Sb interstitial in hydrogenated amorphous silicon nitride (a-SiN:H, 20 at.% H), charge state +1, averaged over the lowest-energy site in each cell; r2SCAN (remark: this method missed its lab check; the glass is a bond-switching model; the guest binds to a flaw of the glass in some cells); nearest-neighbour distance from Sb 1.71 Å
extra Sb atom in porous organosilicate dielectric (SiCOH) with 2 CH3 : 3 Si, charge state +1, averaged over the lowest-energy site in each cell; r2SCAN (remark: this method missed its lab check; the glass is a bond-switching model); nearest-neighbour distance from Sb 1.71 Å
SiC [F-43m], substitutional Sb on the Si sublattice at an anti-phase boundary on (110), with an in-plane translation away from the ideal structure, q = +1; r2SCAN; shortest interatomic distance from Sb at the site adjacent to the fault plane (closest site) 2.052 Å; d<sub>NN</sub>(Sb) far from the fault 2.059 Å
CdTe [F-43m], Te-site Sb at a perfect (undissociated) screw dislocation, Burgers vector 1/2⟨110⟩, line along ⟨110⟩, core structure: shuffle set, in the middle of a six-membered ring, one defect per 18.5 Å of line; r2SCAN; d<sub>min</sub>(Sb–X) in bulk, X = any neighboring atom, charge state -1 2.73 Å; q_Löwdin(Sb), bulk, defect charge -1 -1.31 e